Simulation summary

1. FeCo3PdNi3 [P-4m2], +1.2% [001] uniaxial strain: DFT-PBEsol electronic density of states near the Fermi level (within about 0.2 eV) 1.128 states/eV per atom, spin polarisation of the electronic states near the Fermi level -69.76 %, highest spin moment of any atom 2.586 Bohr magnetons
2. TaMoS2Te2 [P3m1]: PBE+D3(BJ) electronic density of states near the Fermi level (within about 0.2 eV) 0.616 states/eV per atom